Computed values

Q: What does r2SCAN hyperfine tensor give for the NV⁻ center in diamond with Si at the back site under (+1, −2, −0.5)% strain?
A: The carbon-13 dipolar hyperfine constant b at the C1 site is 26.3 MHz.

Q: What does r2SCAN hyperfine tensor give for 3C-SiC:SV⁰ (cap: C, side: Ge, back: Ge) at an applied strain of (−2, +2, +2)%?
A: The carbon-13 dipolar hyperfine constant b at the C1 site is 19.2 MHz.